Simulation summary

- a-SiO2 surface at a coverage of 4.1 OH/nm², band of the O-H stretch of weakly hydrogen-bonded OH bonded to Si (one mode per cell) at the reacting site before the step O-H* + O-Ru(C5H5)* → (O)2Ru* + CpH (earlier: RuCp2 binds at O-H and loses Cp as CpH), 1.5 nm² surface cell: GGA-PBEsol (remark: not checked against measurements; one small patch, and a learned potential made the glass; rough, from few k-points) infrared intensity (per cell, summed over both in-plane directions) 320 km/mol